Computed values

When Tl3CsI4 (Pm-3m) is calculated with r2SCAN+rVV10, the density is 5.69 g/cm³, the energy above competing phases is 58 meV/atom and the cohesive energy is 2.64 eV/atom.
We ran r2SCAN+D4 on HfSeS2 (P2_1/m) and found that its density is 6.21 g/cm³ and its energy above competing phases is 24 meV/atom.
We ran r²SCAN on Ba2Sr2PdO5 (Immm) and found that its density is 6.01 g/cm³ and its cohesive energy is 5.05 eV/atom.
We ran r2SCAN+rVV10 on Cs4Te2Se3S (Pc) and found that its density is 4.64 g/cm³, its energy above competing phases is 2 meV/atom and its cohesive energy is 2.97 eV/atom.
When NaI3Br3 (P1) is calculated with r2SCAN+rVV10, the density is 4.36 g/cm³ and the cohesive energy is 1.96 eV/atom.
We ran r2SCAN+rVV10 on TaSe2Cl2 (C2/m) and found that its density is 5.86 g/cm³, its energy above competing phases is 58 meV/atom and its cohesive energy is 4.38 eV/atom.
When Zr2KTe3 (P-6m2) is calculated with r2SCAN+rVV10, the density is 5.87 g/cm³, the energy above competing phases is 65 meV/atom, the cohesive energy is 4.47 eV/atom and the states at Fermi level is 0.49 per eV per atom.
When Ba2Bi (I4/mmm) is calculated with r²SCAN, the density is 5.89 g/cm³, the energy above competing phases is 23 meV/atom, the cohesive energy is 3.11 eV/atom and the states at Fermi level is 0.40 per eV per atom.
When TiZr3O8 (Pc) is calculated with r²SCAN, the density is 5.56 g/cm³ and the cohesive energy is 7.33 eV/atom.
We ran r²SCAN on MoNa3O4Cl (P4/nmm) and found that its density is 2.98 g/cm³, its energy above competing phases is 1 meV/atom and its cohesive energy is 4.60 eV/atom.
We ran r²SCAN on ZnSiB2O6 (P2) and found that its density is 3.45 g/cm³, its energy above competing phases is 129 meV/atom and its cohesive energy is 5.98 eV/atom.
When Pt2YNaSb2 (P6_3/mmc) is calculated with r²SCAN, the density is 8.94 g/cm³, the cohesive energy is 4.46 eV/atom and the states at Fermi level is 0.622 per eV per atom.